DFT results

MgZn$_{5}$Se$_{6}$ in Cm was studied in GGA-PBE, where its harmonic average of the effective mass of holes over crystal directions equals 0.306 m0.
HfSi$_{7}$C$_{8}$ in Pm was studied in GFN1-xTB (tight binding) (remark: doubtful), where its harmonic average of the effective mass of holes over crystal directions equals 4.394 m0.
Ge$_{2}$Sc$_{2}$Se$_{5}$ in P$\bar{3}$m1 was studied in r²SCAN+rVV10, where its harmonic average of the effective mass of holes over crystal directions equals 0.470 m0.
SiGe in P21/m (-1% biaxial strain in the (001) plane) was studied in GGA-PBE, where its harmonic average of the effective mass of holes over crystal directions equals 0.143 m0, its strain energy equals 2.463 meV per atom and its ⟨σ$_{∥}$⟩ (tension positive) equals -1.789 GPa.
Within DFT-LDA, MgZn$_{2}$O$_{3}$ in Cmc2$_{1}$ (+3% biaxial (001) strain at constant perpendicular cell length) is found to have a harmonic average of the effective mass of holes over crystal directions of 0.705 m0.
Within r²SCAN, NaSbF$_{6}$ in Fm$\bar{3}$m (+1.6% uniaxial strain parallel to [110]) (remark: doubtful) is found to have a harmonic average of the effective mass of holes over crystal directions of 5.447 m0.
A sheet of BiAs3Se3Te3 (on the lattice of BiSb3Se3Te3) was studied in rSCAN (remark: doubtful), where its harmonic average of the effective mass of holes over crystal directions equals 0.537 m0.
rhombohedral BaTiO$_{3}$ in R3m (+3% biaxial (0001) strain at constant perpendicular cell length) was studied in GGA-PBE (remark: doubtful: the result may have an error that comes from the set-up or the analysis), where its harmonic average of the effective mass of holes over crystal directions equals 1.501 m0.
α-BeCl$_{2}$ in Ibam was studied in r²SCAN+D3(BJ), where its harmonic average of the effective mass of holes over crystal directions equals 2.907 m0.
Within GGA-PBEsol, InAlPAs in R3m (-1.5% (0001) biaxial strain) is found to have a harmonic average of the effective mass of holes over crystal directions of 0.160 m0, a strain energy of 4.987 meV per atom and a ⟨σ$_{∥}$⟩ (tension positive) of -2.238 GPa.
Zr3HfO8 in P4/mmm (at 1.5 GPa) was studied in r²SCAN+SOC, where its harmonic average of the effective mass of holes over crystal directions equals 0.719 m0.
Cd$_{6}$S$_{5}$Se in P3m1 was studied in PBEsol+D3, where its harmonic average of the effective mass of holes over crystal directions equals 0.350 m0.
WMo$_{3}$S$_{8}$ in Pmm2 was studied in GFN1-xTB (tight binding) (remark: doubtful: it relaxed to a cell whose proportions differ from the given one's by over 8%), where its harmonic average of the effective mass of holes over crystal directions equals 0.942 m0, its Voigt–Reuss–Hill shear modulus equals 27.97 GPa, its Young's modulus E in the Hill approximation equals 71.92 GPa and its ν (Hill average) equals 0.285.
Ba$_{3}$Pb$_{3}$V$_{4}$S$_{16}$ in C2/m was studied in GGA-PBEsol (remark: doubtful), where its harmonic average of the effective mass of holes over crystal directions equals 1.471 m0.
SnGe$_{2}$O$_{6}$ in C222 was studied in GGA-PBEsol (remark: doubtful), where its harmonic average of the effective mass of holes over crystal directions equals 3.661 m0.
Within mBJ, Sc5AlIn2N8 in P2 (-1.5% biaxial strain in the (001) plane) is found to have a harmonic average of the effective mass of holes over crystal directions of 0.884 m0.